Q: What does PET-MAD-S 1.6 (machine-learned potential) give for tetragonal RhCu5 [P4/mmm]?
A: The mean atomic volume is 11.9 Å^3/atom.

Task: estimate the DFT (PBEsol) result for rhombohedral TaCoNiSi3 [R3m].
Answer: mean atomic volume 13.8 Å^3/atom

Q: What does hybrid DFT (HSE06) give for monoclinic ZrMoO5 [C2/c] (remark: doubtful: it relaxed to a cell whose proportions differ from the given one's by over 8%)?
A: The mean atomic volume is 17.4 Å^3/atom.

Task: estimate the DFT (PBEsol) result for orthorhombic ordered In0.25Al0.75As0.5P0.5 [Pmm2].
Answer: mean atomic volume 22.8 Å^3/atom